Calculated properties

Sc-Zr-Bi compound ScZrBi (I4/mmm)
functional: r2SCAN, from the Fermi surface
mean plasma frequency: 3.31 eV

BaAu2SiSe4 (010) (I222)
functional: r²SCAN
surface energy: 0.16 J/m²

silver zinc indium selenide AgZnInSe3 (Cm)
functional: HSE06
net magnetic moment μ: 0.00 μB/atom

CeS2Br2 (C2/m)
functional: r2SCAN+rVV10
net magnetic moment μ: 0.00 μB/atom

thorium titanium oxide ThTiO4 (I4_1/amd)
functional: HSE06
heat of formation: -3.60 eV/atom

magnesium molybdenum nitride Mg3MoN4 (Pmn2_1)
functional: HSE06
net magnetic moment μ: 0.00 μB/atom

Rb-Cd-In compound Rb2Cd3In (Pmma)
functional: G0W0@r2SCAN
τe at 2 eV (G₀W₀): 4.0 fs
electron inelastic mean free path λ at 2 eV in the G0W0 approximation: 2.13 nm
electron inelastic mean free path λ at 5 eV in the G0W0 approximation: 0.7 nm
τh at 2 eV (G₀W₀): 3.8 fs
inelastic mean free path (IMFP) of 2 eV holes from G₀W₀: 1.5 nm

Ba3MgIr2O9 (P63/mmc), (0001) surface
functional: r²SCAN
WF: 3.27 eV